First-principles data

[SevenNet-l3i5 (machine-learned potential)] Ag1 Br6 Cs1 In1 K1 (#216): V/N = 34.7 Å³ per atom
[PBEsol] As1 Ni6 P2 (#174): V/N = 11.2 Å³ per atom